{"formula": "Ge3Si", "sg": "P-3m1", "case": "+1.6% uniaxial strain along [0001], other dimensions held", "xc": "RPBE", "strain energy Es [meV atom⁻¹]": 2.497, "applied uniaxial stress (σ > 0 for tension) [GPa]": 2.087}
{"formula": "hexagonal InN", "case": "under biaxial strain of -2.25% in the (11-20) plane", "xc": "MACE-MPA-0 (machine-learned potential)", "strain energy Es [meV atom⁻¹]": 9.555, "mean in-plane stress (negative in compression) [GPa]": -4.164}
{"formula": "rutile GeO2", "sg": "P42/mnm", "case": "+2% biaxial strain in the (001) plane, other dimensions held", "xc": "rigid-ion Morse (force field)", "strain energy Es [meV atom⁻¹]": 13.25, "mean in-plane stress (negative in compression) [GPa]": 10.57}
{"formula": "BePbAs2", "sg": "R3m", "case": "[11-20] axis strained by -3.6%, remaining dimensions unchanged", "xc": "PET-OMAD-S (machine-learned potential)", "strain energy Es [meV atom⁻¹]": 9.643, "applied uniaxial stress (σ > 0 for tension) [GPa]": -3.792}
{"formula": "ordered PbSi0.5Ge1.5", "sg": "Cm", "case": "[001] axis strained uniaxially by +2.4%", "xc": "PET-OMat-S (machine-learned potential)", "strain energy Es [meV atom⁻¹]": 2.388, "applied uniaxial stress (σ > 0 for tension) [GPa]": 1.101}
{"formula": "ordered Hf0.5Zr0.25Ti0.25O2", "sg": "C2/m", "case": "under biaxial strain of -0.75% in the (001) plane", "xc": "PET-OMAD-S+D3(BJ) (machine-learned potential)", "strain energy Es [meV atom⁻¹]": 1.267, "mean in-plane stress (negative in compression) [GPa]": -2.328}
{"formula": "ZnInAlO4", "sg": "Imma", "case": "strained +3.38% in shear between [100] and [001]", "xc": "DFT-PBE", "strain energy Es [meV atom⁻¹]": 3.941, "shear stress component [GPa]": 3.245}
{"formula": "HfZrO4", "sg": "P-4m2", "case": "+3.38% shear strain between [110] and [001]", "xc": "AM05", "strain energy Es [meV atom⁻¹]": 0.961, "shear stress component [GPa]": 0.803}
{"formula": "ordered CdSe0.5S0.25Te0.25", "sg": "Pmm2", "case": "[100] axis strained by +3%, remaining dimensions unchanged", "xc": "DFT-r2SCAN", "strain energy Es [meV atom⁻¹]": 5.485, "applied uniaxial stress (σ > 0 for tension) [GPa]": 2.192}
{"formula": "Ga3PAs2", "sg": "Imm2", "case": "strained +2.25% in shear between [010] and [100]", "xc": "GFN1-xTB (tight binding)", "strain energy Es [meV atom⁻¹]": 0.813, "shear stress component [GPa]": 0.507}
{"formula": "TaWCSi", "sg": "C2/m", "case": "-1.2% biaxial strain in the (001) plane", "xc": "MACE-MPA-0 (machine-learned potential)", "strain energy Es [meV atom⁻¹]": 4.980, "mean in-plane stress (negative in compression) [GPa]": -5.211}
{"formula": "wurtzite BN", "case": "under biaxial strain of +3% in the (0001) plane", "xc": "GFN1-xTB (tight binding)", "strain energy Es [meV atom⁻¹]": 32.71, "mean in-plane stress (negative in compression) [GPa]": 27.74}
{"formula": "FeNi2", "sg": "I4/mmm", "case": "under biaxial strain of +0.8% in the (001) plane", "xc": "SevenNet-0 (machine-learned potential)", "strain energy Es [meV atom⁻¹]": 0.482, "mean in-plane stress (negative in compression) [GPa]": 0.872}
{"formula": "CuWO4", "sg": "P-1", "case": "under biaxial strain of +1.5% in the (010) plane", "xc": "CHGNet 0.3.0+D3(BJ) (machine-learned potential)", "strain energy Es [meV atom⁻¹]": 2.001, "mean in-plane stress (negative in compression) [GPa]": 1.819}
{"formula": "ordered GeSe0.5Te0.5", "sg": "P21/m", "case": "strained +3.6% in shear between [010] and [100]", "xc": "r²SCAN+rVV10", "strain energy Es [meV atom⁻¹]": 5.371, "shear stress component [GPa]": 1.841}
{"formula": "Ba2HfTaO6", "sg": "P4/mmm", "case": "[001] axis strained by -3.6%, remaining dimensions unchanged", "xc": "DFT-PBE", "strain energy Es [meV atom⁻¹]": 22.54, "applied uniaxial stress (σ > 0 for tension) [GPa]": -14.56}
{"formula": "ZnO", "sg": "F-43m", "case": "-4.5% biaxial strain in the (110) plane, other dimensions held", "xc": "PET-OMat-S (machine-learned potential)", "strain energy Es [meV atom⁻¹]": 49.18, "mean in-plane stress (negative in compression) [GPa]": -15.32}
{"formula": "Li2AuGe", "sg": "F-43m", "case": "[001] axis strained uniaxially by +0.8%", "xc": "PET-OMAD-S (machine-learned potential)", "strain energy Es [meV atom⁻¹]": 0.083, "applied uniaxial stress (σ > 0 for tension) [GPa]": 0.214}
{"formula": "Lu4ScGaAl2O12", "sg": "R3", "case": "[1-100] axis strained uniaxially by +2.4%", "xc": "DFT-PBEsol", "strain energy Es [meV atom⁻¹]": 4.472, "applied uniaxial stress (σ > 0 for tension) [GPa]": 5.190}
{"formula": "MoCrS4", "sg": "P-6m2", "case": "+2.4% biaxial strain in the (0001) plane, other dimensions held", "xc": "r²SCAN+rVV10", "strain energy Es [meV atom⁻¹]": 16.69, "mean in-plane stress (negative in compression) [GPa]": 6.161}
{"formula": "ordered WS1.5Se0.5", "case": "two-dimensional crystal, uniaxial strain εyy = -0.5%, y in-plane and ⊥ shortest lattice vector", "xc": "Stillinger-Weber (force field)", "strain energy Es [meV atom⁻¹]": 0.273, "2D uniaxial stress σ (positive in tension) [N/m]": -0.610}
{"formula": "ordered Sn0.25Si0.75O2", "sg": "C2/m", "case": "[010] axis strained uniaxially by -1%", "xc": "DFT-PBE", "strain energy Es [meV atom⁻¹]": 1.382, "applied uniaxial stress (σ > 0 for tension) [GPa]": -4.815}
{"formula": "InGa2AlO6", "sg": "R3", "case": "+0.5% uniaxial strain along [1-100]", "xc": "DFT-PBEsol", "strain energy Es [meV atom⁻¹]": 0.178, "applied uniaxial stress (σ > 0 for tension) [GPa]": 1.275}
{"formula": "stannite Cu2CdSnSe4", "sg": "I-42m", "case": "-2.4% biaxial strain in (001), no Poisson relaxation", "xc": "DFT-r2SCAN", "strain energy Es [meV atom⁻¹]": 12.26, "mean in-plane stress (negative in compression) [GPa]": -3.521}